DFT results

Compound  Theory  Electron barrier from the bottom layer into the top layer [eV]
BiBrTe/MgAl$_{2}$Se$_{4}$ vdW heterojunction  r²SCAN+rVV10 with HSE06 band edges  -1.327